{"compound": "SnSiGe2", "space_group": "C222, orthorhombic", "system": "neutral Sn-on-Ge antisite defect (site 1 of 2), 24 atoms per supercell, pure elements as reference", "method": "LDA", "E_form [eV]": 0.28}
{"compound": "Sr2ScIr4Ge3", "space_group": "P-4m2, tetragonal", "system": "In-for-Ge substitution (4-fold site), 1 in every 12 substituted", "method": "HSE06", "DOS within ~0.4 eV of E_F [states/eV per atom]": 0.261}
{"compound": "Ag4Co3IrTe8", "space_group": "R-3m, rhombohedral", "method": "PBEsol+DMFT", "calculated VBM–CBM gap [eV]": 0.00}
{"compound": "Zn2Ga3Al3(010)", "space_group": "Immm, orthorhombic", "system": "thickness t = 9.9 Å", "method": "PBEsol", "specific surface energy [J/m^2]": 0.85}
{"compound": "Ru3CuAl2(10-10)", "space_group": "P-3m1, trigonal", "system": "thickness t = 3.6 Å", "method": "r2SCAN+D3(BJ)-ATM", "calculated VBM–CBM gap [eV]": 0.00}
{"compound": "PrCu9Cd2(100)", "space_group": "P4/mbm, tetragonal", "system": "thickness t = 4.2 Å", "method": "PET-OMat-S (machine-learned potential)", "specific surface energy [J/m^2]": 1.29}
{"compound": "CoPd", "system": "thin film exposing the (10-10) face, ~9 Å thick ({211} of the parent cubic lattice), outermost Pd replaced by Pt", "method": "HSE06", "DOS within ~0.2 eV of E_F [states/eV per atom]": 0.365, "spin polarisation in the vicinity of the Fermi level [%]": -39.68, "largest on-site spin moment [μ_B]": 2.270}
{"compound": "Ga4AlBP6", "space_group": "P3m1", "system": "neutral Ga vacancy (site 4 of 4), 48-atom cell, from the pure elements", "method": "PBEsol", "remark": "doubtful", "E_form [eV]": 3.80}
{"compound": "Sr6AsP3", "space_group": "Cm, monoclinic", "method": "PET-OMAD-S (machine-learned potential)", "cell volume per atom [Å³/atom]": 30.1}
{"compound": "Au2Ag4InSn3", "space_group": "Amm2, orthorhombic", "method": "r2SCAN", "mean bond length at the Sn site for 10-fold coordination [Å]": 3.206}
{"compound": "KPbF2Br(110)", "space_group": "Cmcm, orthorhombic", "system": "thickness t = 10.8 Å", "method": "SCAN+rVV10", "remark": "doubtful: it includes the strain energy of another functional's geometry", "specific surface energy [J/m^2]": 0.35}
{"compound": "Pd5SnSe2", "space_group": "I4/mmm, tetragonal", "method": "r2SCAN+D3(BJ)", "DOS within ~0.2 eV of E_F [states/eV per atom]": 0.405}